DFT results

Crystal; Space group; Theory; Result
Eu3Pd4As4; Pmmm; r2SCAN; DOS at the Fermi level 0.69 per eV per atom
BaNbO2N; #123; r2SCAN; electron band mass 0.48 m_0